Computed values

Mn2TiSi (P4/mmm)
functional: DFT (r2SCAN)
formation energy: -0.38 eV per atom

CoCmO3 (R-3c)
functional: r2SCAN+U
formation energy: -2.40 eV per atom

orthorhombic Co1 K1 Te3 U1 (Cmcm, orthorhombic)
functional: r2SCAN+rVV10
formation energy: -0.86 eV per atom

HfCu12 (I4/mmm)
functional: DFT (r2SCAN)
formation energy: 0.00 eV per atom

orthorhombic F5 Ga1 Zn1 (Immm, orthorhombic)
functional: DFT (r2SCAN)
formation energy: -2.71 eV per atom

monoclinic Al5 Ni3 (C2/c, monoclinic)
functional: DFT (r2SCAN)
formation energy: -0.49 eV per atom

tetragonal Ba2InNbO6 (barium indium niobate) (P4/mmm, tetragonal)
functional: DFT (r2SCAN)
formation energy: -2.84 eV per atom

W3Fe3N (Fd-3m)
functional: DFT (r2SCAN)
formation energy: -0.05 eV per atom